Simulation summary

Q: What does DFT (r2SCAN) give for a Ga atom (bonded to 4 O; 3.98 Å from the defect) at interstitial H (charge -1; as a hydroxyl; nearest metals Zn at 2.4 Å, Zn at 2.4 Å, Ga at 2.7 Å, In at 3.0 Å and Zn at 3.4 Å) in low-density amorphous InGaZnO4 (5.24 g/cm³) (remark: not checked against measurements; a learned potential made the glass; metals trap two of the electrons, and in HSE06 such forms are almost never as stable as charge +1; includes a lasting rearrangement of the glass; without the cell's charged background, about 0.2 eV higher per unit of positive charge; with the core hole its sign may differ)?
A: The initial-state gallium 1s core-electron binding energy minus its mean value in the film without defects is -0.41 eV and the initial-state Ga 1s core-level binding energy shift relative to the same atom in the defect-free structure is -0.02 eV.

Task: estimate the hybrid DFT (HSE06) result for As on O's site in α-quartz SiO2 (P3221) (net spin 0 μB at charge +1 and 1 μB at charge 0) (remark: the spin is unsure; a lower state was found; such energies were too low in their lab check).
Answer: vertical PL energy, conduction band electron captured by the defect at q = +1 4.09 eV, vertical electron photoionization energy of the defect in charge state 0 6.22 eV, vertical transition energy for radiative hole capture, initial charge state 0 1.60 eV and vertical photoionization energy for hole emission from charge state +1 3.74 eV

Q: What does DD-r2SCAN give for substitutional silicon on the hafnium site (Si_{Hf}) in monoclinic HfO2 (P2_1/c) (spin magnetic moments of 0 and 1 μB in charge states 0 and -1, respectively, metastable in charge state 0)?
A: The (0/-) charge transition level above the VBM is 5.02 eV and the (0/-) charge transition level below the CBM is 1.56 eV.